Calculated properties

At the GGA-PBEsol level, CsAlSi7Te12 [P1, #1] shows a total magnetic moment per atom of 0.00 Bohr magnetons per atom.